First-principles data

[DFT-r2SCAN] Ge7 Nb2 Si1 Ti2 [C2, monoclinic], neutral Ge-on-Nb antisite defect (next to 9 Ge and 1 Si), 24-site supercell, all Δμ = 0 relative to the elemental phases: formation energy = 4.1 eV
[PET-MAD-S 1.6 (machine-learned potential)] Al1 In2 N7 Sc4 [C2/m, monoclinic], neutral N monovacancy (next to 2 Al, 2 In and 2 Sc), 42-site supercell, all Δμ = 0 relative to the elemental phases: formation energy = 2.3 eV
[DFT-PBEsol] Mo1 Pd6 Zn1 [P4/mmm, tetragonal], neutral Mo-on-Zn antisite defect, 32-site supercell, all Δμ = 0 relative to the elemental phases: formation energy = 2.1 eV
[DFT (LDA)] Ge1 Si9 Sn6 [Cm, monoclinic], neutral Sn monovacancy (site 1 of 6), 48-site supercell, all Δμ = 0 relative to the elemental phases (remark: doubtful: it includes the strain energy of another functional's geometry): formation energy = 2.9 eV